Simulation summary

With r2SCAN meta-GGA, we obtain for a delafossite PdCrO$_2$(01$\bar{1}$2) slab (O termination above PdCr) an outer atoms move out from slab middle (O) of -0.04 Å.
With r2SCAN meta-GGA, we obtain for the (110) surface plane of rhodium telluride (Rh$_3$Te$_2$) (Cmcm, no. 63) (half a layer of Te termination above Te) an outer atoms move out from slab middle (Te) of -0.17 Å.
With r2SCAN meta-GGA, we obtain for the (010) surface plane of tin ruthenium sulfide (SnRuS) (P2$_1$/c, no. 14) (SnS termination above Ru) an outer atoms move out from slab middle (Sn) of -0.35 Å and an outer atoms move out from slab middle (S) of 0.08 Å.
Calculations on a SiTeS(100) slab (P2$_1$/c, no. 14) (Te termination above S) with r²SCAN+rVV10 yield an outer atoms move out from slab middle (Te) of 0.01 Å.
Calculations on the (10$\bar{1}$0) surface plane of lanthanum tantalum germanide (LaTaGe$_3$) (P6$_3$/mmc, no. 194) (Ge termination above La) with r2SCAN meta-GGA yield an outer atoms move out from slab middle (Ge) of 0.04 Å.
Calculations on the (001) surface of ReFeP (Pnma) (ending in Re over P) with r2SCAN meta-GGA yield an outer atoms move out from slab middle (Re) of -0.21 Å.
Calculations on the (0001) surface of W2N (P63/mmc) (ending in half a plane of N over W) with r2SCAN meta-GGA yield an outer atoms move out from slab middle (N) of -0.32 Å.
With r2SCAN meta-GGA, we obtain for the (001) surface plane of Pt$_3$Al intermetallic (I4/mcm, no. 140) (half a layer of Pt termination above PtAl) an outer atoms move out from slab middle (Pt) of -0.33 Å.
With r2SCAN meta-GGA, we obtain for the (10$\bar{1}$0) surface plane of Zr$_6$FeAl$_2$ intermetallic (P$\bar{6}$2m, no. 189) (Zr termination above Al) an outer atoms move out from slab middle (Zr) of -0.14 Å.
Calculations on a C$_9$H$_{11}$Cd$_2$NO$_{13}$(100) slab (P$\bar{1}$, no. 2) (H (out of H$_2$O$_2$) termination above half a layer of H, HO$_2$ (out of H$_2$O$_2$) and 2 O) with r²SCAN+rVV10 yield an outer atoms move out from slab middle (H) of 0.08 Å.
With r²SCAN+rVV10, we obtain for the (0001) surface of La2Fe2I (P63/mmc) (ending in half a plane of I over La) an outer atoms move out from slab middle (I) of -0.15 Å.
With r²SCAN+U, we obtain for an ordered In$_{0.5}$Al$_{0.5}$WO$_4$(0001) slab (P$\bar{3}$m1, no. 164) (half a layer of In termination above O) an outer atoms move out from slab middle (In) of -0.17 Å.
Calculations on the (001) surface of YSc2In3Se6 (C2/m) (ending in half a plane of In over 3 Se) with r²SCAN+rVV10 yield an outer atoms move out from slab middle (In) of -0.39 Å.
Calculations on the (101) surface plane of barium osmium phosphide (BaOs$_2$P$_2$) (I4/mmm, no. 139) (P termination above Os) with r2SCAN meta-GGA yield an outer atoms move out from slab middle (P) of -0.01 Å.
Calculations on a MnZr(BO$_3$)$_2$(01$\bar{1}$2) slab (R$\bar{3}$, no. 148) (half a layer of O termination above half a layer of B$_2$O$_2$, half a layer of O and MnZr) with r²SCAN+U yield an outer atoms move out from slab middle (O) of -1.88 Å.
Calculations on the (100) surface plane of Sr$_8$Al$_7$ intermetallic (P2$_1$3, no. 198) (Sr termination above Sr and 2 Sr) with r2SCAN meta-GGA yield an outer atoms move out from slab middle (Sr) of -0.31 Å.
Calculations on an ordered TiGe$_{0.5}$Si$_{1.5}$(130) slab (C222$_1$, no. 20) (Ti$_2$GeSi$_3$ termination above Ti$_2$GeSi$_3$) with r2SCAN meta-GGA yield an outer atoms move out from slab middle (Si) of -0.10 Å, an outer atoms move out from slab middle (Ti) of -0.09 Å and an outer atoms move out from slab middle (Ge) of 0.06 Å.
Calculations on the (10-10) surface of Ti2N2S (P63/mmc) (ending in half a plane of S over TiN) with r2SCAN meta-GGA yield an outer atoms move out from slab middle (S) of 0.10 Å.
With r2SCAN meta-GGA, we obtain for a Ba$_3$Y$_2$Cu$_2$PtO$_{10}$(11$\bar{1}$) slab (C2/m, no. 12) (O termination above BaCu) an outer atoms move out from slab middle (O) of -0.06 Å.
With r²SCAN+rVV10, we obtain for a Bi$_3$AsS$_6$(130) slab (Cmc2$_1$, no. 36) (2 S termination above Bi) an outer atoms move out from slab middle (S) of -0.41 Å.
Calculations on the (001) surface plane of BaAu$_2$Al intermetallic (Pnma, no. 62) (Au termination above Al) with r2SCAN meta-GGA yield an outer atoms move out from slab middle (Au) of -0.11 Å.
With r²SCAN+rVV10, we obtain for an ordered Ba$_{0.25}$Sr$_{0.25}$Ca$_{0.5}$Se(31$\bar{1}$) slab (P2/m, no. 10) (BaSrCa$_2$Se$_4$ termination above BaSrCa$_2$Se$_4$) an outer atoms move out from slab middle (Se) of 0.00 Å, an outer atoms move out from slab middle (Ba) of 0.13 Å and an outer atoms move out from slab middle (Sr) of -0.12 Å.
Calculations on the (110) surface plane of Co$_5$Al$_3$ intermetallic (Cmmm, no. 65) (half a layer of CoAl termination above CoAl and 2 Co) with r2SCAN meta-GGA yield an outer atoms move out from slab middle (Al) of -0.07 Å and an outer atoms move out from slab middle (Co) of -0.20 Å.
With r2SCAN meta-GGA, we obtain for the (001) surface plane of Sr$_3$Cu$_2$Ga$_4$ intermetallic (C2/m, no. 12) (Ga termination above Sr) an outer atoms move out from slab middle (Ga) of -0.19 Å.